Simulation summary

Compound  Symmetry  Functional  Lowest ω_opt(Γ) (< 0 if imaginary) [cm^-1]
rhombohedral Cu₂SnCl₆  R3̄  PET-OMat-S+D3(BJ) (machine-learned potential)  60.01